Crystal & Space group & Functional & Result \\
\hline
monoclinic CaBi$_3$Se$_6$ & No. 11 & r2SCAN+rVV10 & DOS at the Fermi level 0.38 per eV per atom \\
cubic Mn$_2$FeSi & No. 216 & r²SCAN & imaginary part of the interband dielectric function at 0.5 eV 11; imaginary part of the interband dielectric function at 0.75 eV 30; imaginary part of the interband dielectric function at 1 eV 17; imaginary part of the interband dielectric function at 1.25 eV 31; imaginary part of the interband dielectric function at 1.5 eV 31; imaginary part of the interband dielectric function at 2 eV 25 \\
orthorhombic VFeCoIr & No. 47 & r²SCAN & V$_{zz}$(Co) 2.55 ×10²¹ V/m²; η$_Q$(Co) 0.29; magnitude of the Co quadrupole coupling constant 25.9 MHz; highest NQR transition frequency for Co 5.50 MHz \\
tetragonal YNi$_2$Sn$_3$ & No. 139 & r²SCAN & mean ε2 over 800–2500 nm (interband only, no Drude term) 32 \\
orthorhombic BiCu$_3$S$_4$ & No. 31 & r²SCAN & average Bader charge of Bi 1.27 e; average Bader charge of Cu 0.60 e; average Bader charge of S -0.77 e \\
tetragonal AgAlSiO$_4$ & No. 82 & r²SCAN & average electron effective mass 0.47 m0 \\
triclinic V$_4$O$_7$F$_5$ & No. 1 & r2SCAN+U & nearest-neighbour V–O distance 1.61 Å; nearest-neighbour V–F distance 1.85 Å \\
monoclinic Ba$_3$Pd$_4$Ag$_2$ & No. 12 & r²SCAN & unscreened intraband plasma energy 3.00 eV; lowest bare plasma energy over all polarisations 2.40 eV; lowest volume plasmon energy E$_p$ 6.41 eV; solar energy absorption of an opaque layer 51 %; luminous transmittance T$_{lum}$ for a 10 nm thin film 39 %; width of the energy range where the principal components of Re ε differ in sign 0.00 eV \\
tetragonal BaFe$_2$C$_2$ & No. 139 & r²SCAN & CIELAB lightness 72; a* (CIELAB colour) 3; colour coordinate b* 14; CIELAB chroma C* 15 \\
orthorhombic Ni$_3$Ge$_2$ & No. 63 & r²SCAN & ⟨V$_{Bader}$⟩(Ni) 11.8 Å3; ⟨V$_{Bader}$⟩(Ge) 14.3 Å3 \\
orthorhombic CaLaPtAu & No. 38 & r²SCAN & CIELAB lightness 67; a* (CIELAB colour) -3; colour coordinate b* -7; CIELAB chroma C* 7 \\
hexagonal ScAlSi & No. 189 & r²SCAN & nearest-neighbour Al–Si distance 2.55 Å; nearest-neighbour Sc–Si distance 2.64 Å \\
cubic ordered Hf$_{0.5}$Zr$_{0.5}$Al$_2$ & No. 216 & r²SCAN & minimum Al–Al interatomic distance 2.64 Å; nearest-neighbour Hf–Al distance 3.10 Å; nearest-neighbour Zr–Al distance 3.10 Å \\
monoclinic Ti$_5$Rh$_6$Ge & No. 10 & r²SCAN & magnetization M 0.00 Bohr magnetons per atom \\
cubic Fr$_2$LiCeCl$_6$ & No. 225 & r2SCAN+U & average Bader charge of Fr 0.89 e; average Bader charge of Li 0.92 e; average Bader charge of Ce 2.07 e; average Bader charge of Cl -0.80 e \\
monoclinic Th(C$_2$O$_4$)$_2$·2H$_2$O & No. 15 & r2SCAN+rVV10 & ⟨V$_{Bader}$⟩(Th) 16.5 Å3; ⟨V$_{Bader}$⟩(H) 1.8 Å3; ⟨V$_{Bader}$⟩(C) 5.1 Å3; ⟨V$_{Bader}$⟩(O) 15.7 Å3 \\